First-principles data

According to r2SCAN on HSE06 geometries, Mo on Zr's site in monoclinic ZrO2 (space group P21/c) (charge +1, spin 1/2, about C1 symmetry, nucleus: Zr with 7 O at 2.05 to 2.27 Å, 3.43 Å from the atom with the most spin) (remark: hardly checked against measurements for such a metal; the isotropic part lacks core polarization; in a test radical the isotropic part was over 25% off the all-electron value) has a b(⁹¹Zr) (axial hf coupling, A∥ = a + 2b) of -1.28 MHz.